At the r2SCAN+rVV10 level, Ba$_2$YIn$_2$Bi$_4$ (C2/m, #12) shows a 450 nm reflectance of 48 %, a 550 nm reflectance of 44 %, a 633 nm reflectance of 43 % and a 650 nm reflectance of 42 %.